monoclinic HfO2, Ti substitutional on Hf (Ti_Hf), charge -2, spin 1, about C1 symmetry, nucleus: Hf with 7 O at 1.97 to 2.29 Å, 3.92 Å from the atom with the most spin by HSE06 -> net unpaired spin inside the atomic Voronoi polyhedron 0.009 electrons, d-orbital spin population in the atom's PAW sphere 0.008 electrons
CH3C(CH)CH(ads) on nitrogen-terminated ε-TaN(10-11) by optB88-vdW//rev-vdW-DF2 (remark: the same calculation in rev-vdW-DF2 missed its lab check) -> formation energy (reference species: CH4(g), H2(g)) 2.24 eV
Pca2₁ Hf0.5Zr0.5O2 with 3.12% Be on cation sites, compensated by vacancies on 1.56% of O sites, (111) epitaxial film, 0% biaxial strain, alloy modeled by one Zr16Hf15BeO63 SQS by r2SCAN (remark: not checked against measurements) -> mean static dielectric constant at fixed strain 23.3, through-thickness static dielectric constant at fixed strain 23.9, mean electronic dielectric constant 4.78, εaa(0) at fixed strain, a being the long axis 19.9, b-axis static k value at fixed strain 25.2, low-frequency dielectric constant along [001], the polar axis, at constant strain 24.9
zinc-blende GaAs (space group F-43m), Al in an interstitial position (Al_i), charge state +1 by PBEsol (partly with r2SCAN force constants) + T-matrix (remark: not checked against measurements; the defect's scattering is probably a little low; a weak resonance can come from the cell's size) -> phonon frequency at the scattering resonance 3.6 THz
fluorinated m-ZrO2(-111) with 18.0 F/nm², reaction Zr(acac)3* + F* → Zr vacancy + ZrF(acac)3(g) at a top Zr atom (originally bonded to already come out onto the surface, 6.4 Å from its site, and has 6 F), restructured surface, 1.33 nm² supercell by RPBE//r2SCAN+rVV10 (remark: not checked against measurements; includes a rearrangement of the surface; the surface has many rebuilt forms, and lower ones may exist; the surface is metastable, as it has a lower form) -> desorption energy of the volatile etch product -0.53 eV
gas-phase dissociative ionization e⁻ + Ge(OH)(OtBu) → Ge(OtBu)⁺ + OH + 2 e⁻ by r2SCAN-D4//ωB97X-D3(BJ) (remark: not checked against measurements) -> 0 K thermochemical threshold energy 10.64 eV
InMe3 adsorbed on bare α-MoO3(010), associative (non-dissociative) adsorption at 0.77 nm⁻² by r2SCAN+rVV10 (remark: the gap nearly closes, so it's sensitive to the cell and method; at best metastable, as a reacted form is lower in r2SCAN+rVV10) -> shortest bond length between an In atom of the adsorbate and an O atom of the surface 2.38 Å, largest-magnitude change in In-C bond length on adsorption (signed) 0.030 Å
reaction step from Al(CH3)3Cl* and MoO2Cl* to Al(CH3)2Cl* and MoO2(CH3)Cl* on the Mo(110) facet by harmonic transition-state theory on RPBE//rev-vdW-DF2 (remark: only an estimate, as no saddle converged; further bonds break past the saddle) -> lg(k_rev/s⁻¹) at 300 °C, site-normalised, unit coverages 0.4
gas-phase abstraction Ru(dmbd)(CO)3 + CH3 → Ru(CH3C(CH2)C(CH2)CH2)(CO)3 + CH4, dmbd: 2,3-dimethylbutadiene by transition-state theory with Eckart tunneling on PBE0-D3(BJ)//ωB97X-D3(BJ) (remark: not checked against measurements) -> log10 k_HPL at 100 °C (k in cm³/molecule/s) -16.9, log10 k_HPL at 200 °C (k in cm³/molecule/s) -16.2, log10 k_HPL at 300 °C (k in cm³/molecule/s) -15.8, log10 k_HPL at 400 °C (k in cm³/molecule/s) -15.4
β-Si3N4, O-P pair (O_i–P_Si), charge -1, Cs symmetry, local vibrational mode: the highest of 2 found about its light atoms, mainly a stretch of P-O by r2SCAN (remark: may lie within the host's longitudinal optical band) -> KE(defect O)/KE(mode) 0.60, KE(defect P)/KE(mode) 0.32, angle of the mode eigenvector to the crystallographic c axis at the defect's oxygen atom 90 degrees
non-crystalline Ga2O3, Ga atom (neighbours O at 1.89, 1.91, 2.05 and 2.13 Å; nearest metal Ga at 3.10 Å; 1.77 Å from the defect) with the most spin in its sphere at an O vacancy (charge +1; the missing O was bonded to 3 Ga; nearest metals Ga at 1.8 Å, Ga at 1.9 Å, Ga at 2.6 Å, Ga at 3.1 Å and Ga at 3.5 Å) by LAK on r2SCAN geometries (remark: a learned potential made the glass; this form is never the stable one in HSE06) -> integrated s spin density within the atom's PAW sphere 0.133 electrons, p-electron spin moment of the atom within its PAW sphere 0.087 electrons, d-orbital spin population in the atom's PAW sphere 0.003 electrons
clean (100) surface of TiN, reaction HfCp(OMe)3 → Hf(C5H5)(OMe)2* + OMe* (HfCp(OMe)3 = (cyclopentadienyl)trimethoxohafnium), 1.16 nm² surface unit cell by rev-vdW-DF2//r2SCAN+rVV10 (remark: not checked against measurements) -> ΔE_rxn (separated reactants → adsorbed products) -2.21 eV
clean Si(001)-2x1, reaction PH3(g) → PH2* + H* (dissociative adsorption; PH2 goes to the Si atom and H to the Ga atom) at the two atoms of one dimer (bare Si and bare Ga), surface cell area 2.36 nm² by rev-vdW-DF2//r2SCAN+rVV10 (remark: not checked against measurements; the adsorbed state is at another site) -> adsorption energy before reaction, E(adsorbed) − E(separated) -1.05 eV
gas-phase dissociative electron attachment e⁻ + BCl2(OEt) → BCl(OEt) + Cl⁻ by B2GP-PLYP-D3(BJ)//ωB97X-D3(BJ) (remark: not checked against measurements) -> 0 K thermochemical threshold energy 1.56 eV
surface decomposition of Ni(CH2CHCH)* to Ni* + CH2CHCH* over Ni(111) by rev-vdW-DF2 (remark: this method missed its lab check) -> activation energy from the adsorbed reactant 0.32 eV
slab of Si0.5Ge0.5(100) with OH and H bonded to the Si and Ge atoms of each dimer, respectively, on alternating sides of the row, etch step (*Ge)(*GeH)(*Si)Si(OH) + H2O(g) → (*GeH)(*Si)Si(OH)2 + *GeH (H2O breaking the Si-Ge back bond), reactant geometry at Si: r(Si–O) = 1.66, r(Si–Si) = 2.36, r(Si–Ge) = 2.39 and 2.47 Å, scissile bond 2.39 Å, A_cell = 1.22 nm² by transition-state theory on HSE06-D3(BJ)//r2SCAN+rVV10 with a ωB97M-V cluster correction (remark: r2SCAN+rVV10 missed its lab check on barriers; one random arrangement of the alloy) -> log10 of the reaction rate per free site in s⁻¹ from the gas phase at 1 Torr and 25 °C -15.6, log10 of the reaction rate per free site in s⁻¹ from the gas phase at 1 Torr and 250 °C -8.4, log10 of the reaction rate per free site in s⁻¹ from the gas phase at 1 Torr and 600 °C -4.5, common logarithm of the rate coefficient in s⁻¹ for crossing the barrier from the adsorbed state at 25 °C -14.3, common logarithm of the rate coefficient in s⁻¹ for crossing the barrier from the adsorbed state at 250 °C -3.1, common logarithm of the rate coefficient in s⁻¹ for crossing the barrier from the adsorbed state at 600 °C 2.9
180° (010) wall between ferroelectric domains of Pca21 orthorhombic ZrO2, with the tetragonal pattern reversed and the polar layers in register, which is locally Pbca, strained across the polar axis by 0% along a and +1.5% along b by HSE06 on r2SCAN+rVV10 geometries (remark: not checked against measurements) -> calculated bandgap (of a single domain, on the supercell's k-mesh) 5.5 eV, calculated bandgap (with the walls, on the supercell's k-mesh) 5.4 eV, valence band maximum referenced to the monodomain VBM -0.01 eV, conduction band offset relative to a single domain -0.13 eV
CsCl-type LaIn, r2SCAN-optimized geometry by r2SCAN+SOC (remark: the lattice has imaginary phonons at 295 K in one or more functionals) -> Sharvin conductance per unit area through the (001) plane 0.226 ×10¹⁵ S/m², Sharvin conductance per unit area through the (110) plane 0.231 ×10¹⁵ S/m², Sharvin conductance per unit area through the (111) plane 0.226 ×10¹⁵ S/m²
alpha-SnO (space group P4/nmm), In substitutional on Sn (In_Sn) by r2SCAN+rVV10 with HSE06 band edges (remark: this method missed its lab check) -> highest stable charge state 0.00 e, minimum stable charge q_min -1 e
reaction Ge(SiH3)(OH)2-SiH3 + HF + HCl (aq, Ge-Si cleavage, SiGe cluster model), 3 extra explicit H2O, [preassociated etchant] = 1 M, associative mechanism by ωB97M-V/SMD//B3LYP-D4 (remark: this method missed its lab check) -> Gibbs free energy of the reactant complex relative to the separated reactants at 25 °C 6.7 kJ/mol, G(TS1) − G(separated reactants) for Ge–F bond formation with H transfer at 25 °C 17.1 kJ/mol, free energy ΔG of the reaction intermediate referenced to infinitely separated reactants (adduct, 25 °C) -4.7 kJ/mol, free energy of the second transition state (Ge–Si bond breaking and hydrogen transfer) with respect to the isolated reactants at 25 °C 150.6 kJ/mol, Gibbs free energy change from the separated reactants to the product complex at 25 °C -30.8 kJ/mol
porous OSG (SiCOH) with CH3/Si = 2/3 (Si27C18O45H54 cell), reaction Si-O + HCl → Si-Cl + H-O of one molecule with one Si-O bond, cleavage of one 1.63 Å bond chosen for a low-lying product, between an attacked Si bonded to 3 O and 1 C and a leaving O bridging 2 Si at an angle of 151° by PBE0-D3(BJ) on r2SCAN+rVV10 geometries (remark: barely checked against measurements; the glass is a bond-switching model; probably about 0.2 eV too low, to judge by coupled cluster on molecules) -> relative TS energy ΔETS (w.r.t. the gas-phase reactant and guest-free glass) 0.93 eV, barrier height from the molecule's lowest-energy configuration adjacent to the bond 1.29 eV
gas-phase reaction SiF4 + H2S → SiF3(SH) + HF by transition-state theory on CCSD(T)//PBE0-D3(BJ) (remark: not checked against measurements; the barrier from the reactants' complex may be much higher) -> common logarithm of the pseudo-unimolecular rate constant in s⁻¹ at 200 °C with the co-reactant at 100 Pa -17.5, common logarithm of the pseudo-unimolecular rate constant in s⁻¹ at 300 °C with the co-reactant at 100 Pa -13.9, common logarithm of the pseudo-unimolecular rate constant in s⁻¹ at 400 °C with the co-reactant at 100 Pa -11.3
the reaction RuH2(PF3)4* → RuH2(PF3)3* + PF3* on Ru/Si-terminated CsCl-type RuSi(110) by rev-vdW-DF2 -> transition-state Ru–P bond length for the bond being broken 2.96 Å, transition-state imaginary-mode wavenumber with immobile slab atoms, sign dropped 63 1/cm, Q_ads^TS (Bader, net) -0.30 e, zero-point energy contribution to the forward activation barrier -0.01 eV
bilayer HfS2 stacked AbC AcB with one layer rotated in plane by 180°, -2% in-plane biaxial strain, sites labeled bottom to top, uppercase for anions and lowercase for cations by HSE06-D3(BJ) on r2SCAN+rVV10 geometries (remark: not checked against measurements) -> potential step (top vacuum minus bottom vacuum) 38.7 mV